compound; space group; case; theory; result
CoCrGe2; P21; -2% uniaxial strain along [001]; vdW-DF2; "N(E) within ~0.2 eV of E_F 0.716 states/eV per atom; DOS spin polarization near E_F -7.75 %; highest spin magnetic moment among all atomic sites 0.984 μ_B"
WNi intermetallic; P4/mmm, No. 123; -1.6% biaxial strain in the (001) plane; r2SCAN; "N(E) within ~0.2 eV of E_F 0.895 states/eV per atom; average band velocity magnitude at E_F 4.367 10⁵ m/s; energy difference ΔE with respect to the unstrained lattice 8.389 meV per atom; mean in-plane stress (negative in compression) -5.863 GPa"
NbZrCN; P4/mmm, No. 123; -; MS2; "N(E) within ~0.2 eV of E_F 0.363 states/eV per atom; average band velocity magnitude at E_F 7.864 10⁵ m/s"
hafnium tantalum oxide HfTa2O6; I4/mmm, No. 139; -; LDA; N(E) within ~0.2 eV of E_F 0.966 states/eV per atom
palladium nickel germanide PdNiGe2; P2_1/m, No. 11; +3% biaxial strain in the (001) plane; PBE; N(E) within ~0.2 eV of E_F 0.297 states/eV per atom
Ta2Hf2CN3; P-6m2; -; r2SCAN; N(E) within ~0.2 eV of E_F 0.323 states/eV per atom
LiPd4AuAl2; R-3m; -; PBE; N(E) within ~0.2 eV of E_F 0.375 states/eV per atom
ordered Si0.5Ge0.5; P6_3/mmc, No. 194; -; PBE; "N(E) within ~0.2 eV of E_F 0.368 states/eV per atom; total energy with respect to the P3m1 structure 311.4 meV per atom"